Simulation summary

formula & space group & system & functional & remark & result \\
\hline
ReTaS₂Se₂ & #156 & - & rVV10 & - & formation energy -0.58 eV per atom \\
magnesium cadmium zinc sulfide Mg₃Cd₂ZnS₆ & #115 & - & SCAN0 & - & computed band-gap energy 4.27 eV \\
AlB₂N₃ & #186 & biaxially strained by -1.5% in the (0001) plane, cell otherwise fixed & PET-OMat-S (machine-learned potential) & - & strain energy 7.582 meV/atom; mean in-plane normal stress in the tension-positive convention -11.15 GPa \\
titanium palladium silicide TiPd₃Si₈ & #221 & lattice parameters set to NiPd₃Si₈ values & HSE06 & - & density of states N(E) averaged over approximately E_F ± 0.4 eV 0.271 states/eV per atom \\
nickel platinum arsenide NiPtAs₄ & #14 & - & r²SCAN & - & formation energy -0.42 eV per atom \\
titanium niobium silicide Ti₂NbSi₂ & #127 & - & PBEsol+DMFT & - & long-time d-shell moment in the paramagnet (maximum over sites) 0.055 Bohr magnetons; maximum equal-time d-shell moment 1.752 Bohr magnetons; quasi-particle mass in units of the bare band mass 1.122 \\
ordered MgBiS₂Br₀.₅Cl₀.₅ & #8 & - & PBEsol & - & formation energy -1.05 eV per atom \\
La₂SbSe & #166 & - & PBEsol & - & electron-phonon resistivity at 300 K 26.9 uOhm cm \\
CdKCl₂Br & #123 & - & LDA & - & CBM effective mass 0.20 m₀ \\
titanium gallium silicide TiGaSi & #63 & +2.4% isotropic strain within the (001) plane & r²SCAN & - & lowest optical phonon frequency at Γ (imaginary shown as negative) 100.5 cm^-1 \\
ordered Mg₀.₅Cd₀.₅S₀.₅Se₀.₅ & #156 & biaxially strained by +3% in the (0001) plane, cell otherwise fixed & M05-2X & - & computed minimum direct band gap 4.389 eV \\
In₅BAs₂Sb₄ & #156 & - & PBEsol & doubtful: the cell is unstable against strain in DFT & c11 -39.78 GPa; c12 144.4 GPa; c13 29.98 GPa; c33 96.96 GPa; c44 13.01 GPa \\
strontium hafnium oxide Sr₂HfO₄ & #55 & - & HSE06 & - & lowest optical phonon frequency at Γ (imaginary shown as negative) 62.15 cm^-1 \\
intermetallic Ti₃Mg₅ & #47 & - & HSE06 & doubtful: it relaxed to a cell whose proportions differ from the given one's by over 8% & V/N 20.1 Å³ per atom \\
intermetallic YNiCuZn & #160 & - & MS2 & doubtful: it includes the strain energy of another functional's geometry & formation energy -0.28 eV per atom \\
Ta3Mn2 & R-3m & - & HSE06 & - & bulk modulus K 227 GPa \\
tin telluride Sn₃Te₄ & #166 & - & LDA & - & density of states N(E) averaged over approximately E_F ± 0.2 eV 0.570 states/eV per atom \\
Cd5S4Se & I-4 & - & PBEsol & - & CBM effective mass 0.10 m₀ \\
AlNaAsH & #186 & - & PBEsol+D3(BJ)-ATM & - & Voigt–Reuss–Hill shear modulus 28.66 GPa; Hill-averaged Young's modulus 69.74 GPa; c11 105.6 GPa; c12 33.76 GPa; c13 19.85 GPa \\
CdSiS₃ & #148 & - & PBEsol & - & V/N 18.6 Å³ per atom \\
Ga₂PBi & #122 & - & mBEEF & - & computed band-gap energy 0.00 eV \\
rhenium aluminum germanide ReAlGe & #129 & - & r²SCAN & - & V/N 14.3 Å³ per atom \\
MnAlH6 & R-3 & - & PET-OMat-S (machine-learned potential) & - & V/N 8.0 Å³ per atom \\
Sn5GeSi3C & Cm & -1.5% biaxial strain in the (001) plane & r²SCAN & - & lowest optical phonon frequency at Γ (imaginary shown as negative) 53.48 cm^-1 \\
magnesium lead tin sulfide MgPb₂SnS₄ & #10 & +2.4% [100] uniaxial strain & r²SCAN & - & lattice parameter a 7.200 angstrom; b-axis lattice constant 4.033 angstrom; lattice constant c 7.039 angstrom; density 5.903 g cm⁻³; mean nearest-neighbor separation 2.817 angstrom; min. Mg–1NN distance 2.736 angstrom \\
potassium silver antimonide K₃Ag₃Sb₂ & #166 & - & r²SCAN & - & static ε_r 12.5 \\
KFr₂SbH₂F₄ & #139 & - & HSE06 & - & lowest optical phonon frequency at Γ (imaginary shown as negative) -165.0 cm^-1 \\
La2Ir2Ni & Immm & +4.5% biaxial strain in the (001) plane & r²SCAN & - & density of states N(E) averaged over approximately E_F ± 0.2 eV 0.499 states/eV per atom; strain energy 51.74 meV/atom; mean in-plane normal stress in the tension-positive convention 8.185 GPa \\
tungsten titanium molybdenum selenide W₂TiMoSe₈ & #156 & - & HSE06 & doubtful: the gap is so narrow that the bands may be crossed or inverted & computed band-gap energy 0.11 eV \\
intermetallic BaGa₂ & #141 & - & PET-MAD-S 1.6 (machine-learned potential) & doubtful: the cell is unstable against strain in DFT & bulk modulus K 37 GPa \\
Cs2Li4AsSb & Pmm2 & - & HSEsol+SOC & - & lowest optical phonon frequency at Γ (imaginary shown as negative) 30.65 cm^-1 \\
MgTiIrAl & F-43m & - & r²SCAN & - & V/N 15.0 Å³ per atom \\